We ran r²SCAN on RaIn2Te4 (space group Cccm) and found that its density is 5.64 g/cm³ and its cohesive energy is 3.16 eV/atom.
We ran GGA-PBE on Ca₃Sc₇Ge₄Si₄ (space group No. 1) and found that its density is 3.68 g/cm³, its energy above competing phases is 32 meV/atom, its cohesive energy is 4.52 eV/atom and its states at Fermi level is 0.70 per eV per atom.
When the tungsten molybdenum silicide W₃MoSi₈ (space group No. 123) is calculated with r²SCAN, the net magnetic moment is 0.0 μB per atom.
When the rhenium cobalt hydride Re₅Co₃H (space group No. 156) is calculated with r²SCAN, the volume is 12 Å³ per atom.
We ran r²SCAN on NdIrAsH (space group P4/nmm) (remark: 4f moments left out) and found that its net magnetic moment is 0.0 μB per atom.
We ran r²SCAN on the rhenium beryllium boride Re₆BeB₂ (space group No. 70) and found that its density is 18.16 g/cm³, its energy above competing phases is 7 meV/atom, its cohesive energy is 7.10 eV/atom and its states at Fermi level is 0.52 per eV per atom.
We ran r²SCAN on Li₂MgSiO₄ (space group No. 121) and found that its electronic permittivity by r2SCAN is 2.62.
When the cesium tin fluoride Cs₂SnF₆ (space group No. 164) is calculated with the RPA on the volume (on PBE's orbitals), the volume by the RPA is 19.13 Å³ per atom.